DFT results

Pb<sub>26</sub>CrSe<sub>27</sub> (space group I4/mmm)
functional: HSEsol
mass per unit volume: 8.46 g cm⁻³
energy relative to competing phases: 4 meV/atom

YZrAs<sub>2</sub> (space group R-3m)
functional: r²SCAN
phonon-limited resistivity at room temperature along the most conductive direction (r2SCAN): 26.52 μΩ cm
r2SCAN electrical resistivity anisotropy ratio (max/min): 1.04
phonon-limited resistivity at 77 K from the Ziman formula (r2SCAN): 4.16 μΩ cm
r2SCAN relative temperature coefficient of the electron-phonon resistivity, d(ln ρ)/dT, at room temperature: 0.361 % per K
Drude relaxation time at room temperature (r2SCAN): 8.3 fs
r2SCAN plasma frequency: 4.69 eV

LiCuAl<sub>2</sub>Te<sub>4</sub> (space group I-4), (110) face
functional: r2SCAN+rVV10
surface energy γ: 0.50 J/m²

TmV17B36 (space group Pmmm), (001) surface
functional: r²SCAN
surface energy γ: 2.63 J/m²